* Pb2SnSe2Te (space group Imm2): DFT (PBEsol) a-axis lattice constant 4.354 Å, lattice constant b 6.196 Å, c 13.08 Å, ρ_calc 7.703 g/cm^3, average nearest-neighbor distance 3.029 Å